crystal & system & method & remark & result \\
\hline
HCl* → Cl* + H* on Cl-precovered Ru(0001) (7.9 Cl atoms/nm²) & lateral cell area: 1.02 nm² & r²SCAN+rVV10//rev-vdW-DF2 & the same calculation in rev-vdW-DF2 missed its lab check on clean surfaces' barriers & E$_a$ from the adsorbed reactant 0.42 eV; reverse reaction barrier with respect to separately adsorbed products 0.69 eV; saddle-point energy with respect to the gaseous reactant 0.25 eV \\
bare TiN(100) & ordered monolayer of the carboxylic acid C9H18O2 (R-COOH → RCOO* + ½ H2, R = octyl), 3.74 molecules per nm², 1 per cell & optB88-vdW on rev-vdW-DF2 geometries & not checked against measurements; noisy by about 0.05 eV & work function of the bare surface 3.20 eV \\
gaseous Se(NMe2)2 & name: bis(dimethylamido)selenium & binary-encounter-Bethe (BEB) theory on Hartree-Fock orbitals with an ωB97M-V threshold & not checked against measurements & electron-impact ionization rate constant (Maxwellian EEDF, T$_e$ = 2 eV) 8.3e-16 m³/s; electron-impact ionization rate constant (Maxwellian EEDF, T$_e$ = 3 eV) 5.2e-15 m³/s; electron-impact ionization rate constant (Maxwellian EEDF, T$_e$ = 5 eV) 2.9e-14 m³/s; electron-impact ionization rate constant (Maxwellian EEDF, T$_e$ = 10 eV) 1.4e-13 m³/s \\
V_Hf defect in a suspended 1T-HfSe$_2$ monolayer & - & HSE & - & stable charge state at midgap Fermi level 0.00 e; highest stable charge state 0.00 e; lowest thermodynamically stable charge state -2 e \\